DFT results

product complex of the gas-phase reaction Hf(N(CH3)2)4 + SiH3NHSiH3 → Hf(N(SiH3)2)(N(CH3)2)3 + HN(CH3)2, singlet; second reactant: a molecular model of an imide bridge; surface modeled: silicon nitride | ωB97X-D3(BJ) | Hf-N distance (bond that the reaction breaks) 2.48 Å | Hf-N Mayer bond order (bond that the reaction breaks) 0.32 | H-N distance (bond that the reaction breaks) 3.06 Å | H-N Mayer bond order (bond that the reaction breaks) 0.00 | Hf-N distance (bond that the reaction forms) 2.12 Å | Hf-N Mayer bond order (bond that the reaction forms) 0.82
amorphous HfO2 with 6.7 OH per nm², reaction Hf(NMe2)4 → HfC8H24N4(H)* (in which the surface's O-H bond parts, with what it took from the surface in brackets; Hf(NMe2)4 = tetrakis(dimethylamido)hafnium) at a full inhibitor layer of trimethoxy(propyl)silane (bound by Si(nPr)(OMe)3 + H* → SiC5H13O2* + CH4O; 2.5 per nm²), 1.19 nm² cell | optB88-vdW//r2SCAN+rVV10 (remark: not checked against measurements; an unconfirmed saddle; one patch of a glass that a learned potential made) | transition-state energy (relative to the separated reactants) 0.25 eV | activation barrier (from the adsorbed state) 1.17 eV | shift of the transition-state energy by the inhibitor (inhibited less uninhibited surface, each at its best site) 2.53 eV
amorphous SiO2 slab terminated with OH at an areal density of 4.1 nm⁻², etch step (*O)3Si(OH) + H2O(g) → (*O)2Si(OH)2 + *OH (H2O breaking the Si-O back bond, with a neighbouring group of the surface as the proton's relay), four-coordinate Si site, Si-O = 1.59/1.62/1.64/1.65 Å in the initial state, 1.65 Å bond dissociates, 1.45 nm² periodic cell | r2SCAN+rVV10 (remark: one patch of a glass that a learned potential made; one site of one small amorphous model; the surface is metastable, as it has a lower form; charges from the smooth valence density) | total Bader charge of the atoms that came from the gas (at the transition state) -0.09 e | total Bader charge of the atoms that came from the gas (with the products adsorbed) -0.09 e
In-Ga-Zn oxide (amorphous, 3:1:2 metal atomic ratio), O atom (bonded to 2 In and 1 Zn at 1.90 to 2.08 Å), no defects, quench #7 | LAK on r2SCAN geometries (remark: such values missed their lab check; a learned potential made the glass) | quadrupole coupling C_Q of ¹⁷O 4.12 MHz
magnesium- and titanium-codoped wurtzite GaN, with 4.17% and 4.17% of cation sites occupied, respectively, cell relaxed to zero stress, single Ga44Mg2Ti2N48 SQS, all units switched together via the layered hexagonal phase | r2SCAN+rVV10 | volume per cation site (at the transition state) 22.22 Å³ | c/a ratio (at the transition state) 1.405 | theoretical band gap (at the transition state) 1.99 eV
reaction Mo(CH2CHCH2)Cp(CO)2* → Mo(CH2CHCH2)(CO)2* + (Cp)* on Mo(110) | rev-vdW-DF2 (remark: this method puts whole depositions too far uphill) | reaction energy (each species adsorbed separately) -0.56 eV
cubic aluminium (Fm-3m, cubic), substitutional-interstitial Mo-H pair (Mo on the Al site), 108-site supercell, pair separation 4.35 Å, 1 common host neighbor, H coordinated by 4 Al | DFT-r2SCAN | change in the relaxation volume on pairing 0.0 Å³ | largest displacement of a host atom 0.15 Å | Bader charge of Mo -2.02 e | shortest Mo-Al distance 2.72 Å | displacement of Mo off the lattice site 0.03 Å | Bader charge of H -1.17 e
H_i defect in amorphous In-Ga-Zn oxide, cation ratio In:Ga:Zn = 2:1:2, mean across sites | HISS (remark: a learned potential made the glass; leaves out levels buried in the valence band, so may be too shallow) | filled Kohn-Sham level of H relative to the conduction band minimum (charge -1) -2.62 eV